Simulation summary

| formula | symmetry | method | result |
|---|---|---|---|
| Sr2NiGa5Si | Cmcm, No. 63 | r²SCAN | enthalpy of formation -0.5 eV atom⁻¹ |
| Sr3IrO5 | C2/c, No. 15 | HSE | net spin moment 0.0 μB per atom |